DFT results

1. beta-Zn<sub>3</sub>(BO<sub>3</sub>)(PO<sub>4</sub>): r²SCAN + spin-orbit coupling valence spin splitting 2 meV, conduction spin splitting 0.00 meV
2. Ba<sub>2</sub>CaAl<sub>2</sub>As<sub>4</sub> [C2/m]: r²SCAN + spin-orbit coupling valence spin splitting 0.00 meV, valence spin splitting coefficient α 0.00 eV Å, conduction spin splitting 0.00 meV, conduction spin splitting coefficient α 0.00 eV Å
3. Sr3VN3 [P63/m]: r²SCAN + spin-orbit coupling valence spin splitting 0.00 meV, valence spin splitting coefficient α 0.00 eV Å, conduction spin splitting 0.00 meV, conduction spin splitting coefficient α 0.00 eV Å
4. SrHfO<sub>3</sub> [P4mm]: r²SCAN + spin-orbit coupling valence spin splitting 0.00 meV, conduction split off energy 0.27 eV, conduction spin splitting 0.00 meV, conduction spin splitting coefficient α 0.10 eV Å
5. CaHf(AsO<sub>4</sub>)<sub>2</sub> [C2/m]: r²SCAN + spin-orbit coupling valence spin splitting 0.00 meV, valence spin splitting coefficient α 0.00 eV Å, conduction spin splitting 0.00 meV, conduction spin splitting coefficient α 0.00 eV Å
6. Sc<sub>2</sub>TiO<sub>5</sub> [Cmc2<sub>1</sub>]: r²SCAN + spin-orbit coupling valence spin splitting 0.00 meV, conduction spin splitting 1 meV
7. Ba3Sc2TeO9 [P63mc]: r²SCAN + spin-orbit coupling valence spin splitting 0.00 meV, conduction spin splitting 0.00 meV
8. Na6PdP2 [R-3m]: r²SCAN + spin-orbit coupling valence spin splitting 0.00 meV, valence spin splitting coefficient α 0.00 eV Å, conduction spin splitting 0.00 meV, conduction spin splitting coefficient α 0.00 eV Å
9. C<sub>15</sub>H<sub>11</sub>AgCl<sub>3</sub>N<sub>5</sub>O<sub>3</sub> [P-1]: r²SCAN + spin-orbit coupling valence spin splitting 0.00 meV, valence spin splitting coefficient α 0.00 eV Å, conduction spin splitting 0.00 meV, conduction spin splitting coefficient α 0.00 eV Å
10. LaAsO4 [I41/amd]: r²SCAN + spin-orbit coupling valence spin splitting 0.00 meV, valence spin splitting coefficient α 0.00 eV Å, conduction spin splitting 0.00 meV, conduction spin splitting coefficient α 0.00 eV Å
11. C<sub>9</sub>H<sub>10</sub>ClNO<sub>2</sub> [P-1]: r²SCAN + spin-orbit coupling valence spin splitting 0.00 meV, valence spin splitting coefficient α 0.00 eV Å, conduction spin splitting 0.00 meV, conduction spin splitting coefficient α 0.00 eV Å
12. C<sub>7</sub>H<sub>11</sub>NO<sub>3</sub>S [Cc]: r²SCAN + spin-orbit coupling valence spin splitting 0.00 meV, conduction spin splitting 0.00 meV
13. Rb₄S₅U [I4]: r²SCAN + spin-orbit coupling valence spin splitting 0.00 meV, conduction spin splitting 9 meV
14. SrZnBiH [P3m1]: r²SCAN + spin-orbit coupling valence spin splitting 0.00 meV, conduction spin splitting 10 meV, conduction spin splitting coefficient α 1.1 eV Å
15. Ra(BF4)Cl [Pmn21]: r²SCAN + spin-orbit coupling valence spin splitting 0.00 meV, conduction spin splitting 0.00 meV
16. C<sub>13</sub>H<sub>10</sub>FNO [P2<sub>1</sub>]: r²SCAN + spin-orbit coupling valence spin splitting 0.00 meV, conduction spin splitting 0.00 meV
17. Th(AsO<sub>4</sub>)Cl [C2/m]: r²SCAN + spin-orbit coupling valence spin splitting 0.00 meV, valence spin splitting coefficient α 0.00 eV Å, conduction spin splitting 0.00 meV, conduction spin splitting coefficient α 0.00 eV Å
18. SnS<sub>2</sub> [P6<sub>3</sub>/mmc]: r²SCAN + spin-orbit coupling valence spin splitting 0.00 meV, valence spin splitting coefficient α 0.00 eV Å, conduction spin splitting 0.00 meV, conduction spin splitting coefficient α 0.00 eV Å
19. Sn(BF<sub>4</sub>)<sub>2</sub> [C2/m]: r²SCAN + spin-orbit coupling valence spin splitting 0.00 meV, valence spin splitting coefficient α 0.00 eV Å, conduction spin splitting 0.00 meV, conduction spin splitting coefficient α 0.00 eV Å
20. Rb2PtF4 [P4/mmm]: r²SCAN + spin-orbit coupling valence spin splitting 0.00 meV, valence spin splitting coefficient α 0.00 eV Å, conduction spin splitting 0.00 meV, conduction spin splitting coefficient α 0.00 eV Å
21. Sn<sub>2</sub>Te<sub>3</sub> [P-1]: r²SCAN + spin-orbit coupling valence spin splitting 0.00 meV, valence spin splitting coefficient α 0.00 eV Å, conduction spin splitting 0.00 meV, conduction spin splitting coefficient α 0.00 eV Å
22. ZnTeF<sub>6</sub> [R-3]: r²SCAN + spin-orbit coupling valence spin splitting 0.00 meV, valence spin splitting coefficient α 0.00 eV Å, conduction spin splitting 0.00 meV, conduction spin splitting coefficient α 0.00 eV Å
23. Ba2Se3 [I41md]: r²SCAN + spin-orbit coupling valence spin splitting 6 meV, conduction spin splitting 7 meV
24. CsIF<sub>2</sub> [P6<sub>3</sub>/mmc]: r²SCAN + spin-orbit coupling valence spin splitting 0.00 meV, valence spin splitting coefficient α 0.00 eV Å, conduction spin splitting 0.00 meV, conduction spin splitting coefficient α 0.00 eV Å